[optB88-vdW] hexagonal AsC₂Hf₄S (P6̄m2), lattice fixed to that of Hf₄AuC₂S: calculated energy gap = 0.0 eV